Calculated properties

* zincite (zinc monoxide), complex formed by a substitutional sodium impurity at the zinc site and a zinc vacancy (NaZn–VZn): DFT (r2SCAN) (remark: the host may rearrange around Na_Zn–v_Zn(0)) metastable (-/0) acceptor level above the valence band 0.15 eV
* hafnium zirconate (space group Pc, monoclinic), complex formed by a substitutional gallium impurity at the hafnium site and a substitutional silicon impurity at the hafnium site (GaHf–SiHf), ordered alloy structure: DFT (r2SCAN) metastable (2-/-) double acceptor level above the valence band 4.45 eV
* baddeleyite-type hafnium(IV) oxide, complex formed by a substitutional sulfur impurity at the oxygen site and a nitrogen interstitial defect (S<sub>O</sub>–N<sub>i</sub>): PBE0 (remark: S_O–N_i(+3) can rearrange into a lower defect; S_O–N_i can rearrange into a lower defect; a level of S_O–N_i may be missing) metastable (3+/4+) transition level above the valence band 1.49 eV
* α-aluminum(III) oxide, complex formed by a substitutional carbon impurity at the aluminum site and a substitutional yttrium impurity at the aluminum site (CAl–YAl): hybrid DFT (HSE06) (remark: C_Al–Y_Al(-3) can rearrange into a lower defect; C_Al–Y_Al(-3) is lower with its parts further apart; C_Al–Y_Al(-3) has rearranged away from the named sites) metastable (3-/2-) triple acceptor level above the valence band 6.02 eV, metastable (3-/2-) triple acceptor level below the conduction band 2.09 eV
* cubic Y2O3 (space group Ia-3), Si on Y's site next to interstitial O: DFT (r2SCAN) (remark: the host may rearrange around Si_Y–O_i(0)) metastable (0/+) donor level above the valence band 1.25 eV, metastable (-/0) acceptor level above the valence band 0.72 eV
* alpha-quartz silicon(IV) oxide (space group P3<sub>2</sub>21, trigonal), complex formed by a substitutional boron impurity at the silicon site and a sodium interstitial defect (B<sub>Si</sub>–Na<sub>i</sub>): DFT (r2SCAN) (remark: the host may rearrange around B_Si–Na_i(-2); some electrons of B_Si–Na_i(-2) may be the host's own) metastable (2-/-) double acceptor level above the valence band 5.84 eV
* monoclinic zirconium(IV) oxide (space group P2<sub>1</sub>/c, monoclinic), complex formed by a substitutional gallium impurity at the zirconium site and a substitutional germanium impurity at the zirconium site (GaZr–GeZr): hybrid DFT (HSE06) metastable (2-/-) double acceptor level above the valence band 4.22 eV, metastable (2-/-) double acceptor level below the conduction band 0.99 eV, metastable (3-/2-) triple acceptor level above the valence band 3.55 eV, metastable (3-/2-) triple acceptor level below the conduction band 1.66 eV
* zinc blende gallium monoarsenide (space group F-43m, cubic), complex formed by a substitutional silicon impurity at the gallium site and an arsenic vacancy (SiGa–VAs): hybrid DFT (HSE06) (remark: Si_Ga–v_As can rearrange into a lower defect) metastable (+/2+) double donor level above the valence band 0.70 eV, metastable (+/2+) double donor level below the conduction band 0.65 eV, metastable (0/+) donor level above the valence band 0.36 eV, metastable (0/+) donor level below the conduction band 0.99 eV